Calculated properties

We ran PET-MAD-S 1.6 (machine-learned potential) on Fr2AgGaF6 [Fm-3m] (-0.75% biaxial strain in the (111) plane) and found that its lowest optical phonon at the zone centre (negative if imaginary) is 64.51 cm⁻¹.